Computed values

formula  system  method  remark  Mo solute magnetic moment [μB]
Mo at the Σ = 9 (221)[1-10] symmetric tilt grain boundary in fcc Cu  substituting for Cu, 1.3 solute atoms per nm²  DFT (PBEsol)  the functionals differ on the solute's moment  0.00